formula & method & remark & ΔH_298K for the reaction [kJ mol⁻¹] \\
\hline
gas-phase reaction ZnMe(OiPr) → ZnMe(OH) + propene & ωB97M(2)//PBE0-D3(BJ) & not checked against measurements & 57.9 \\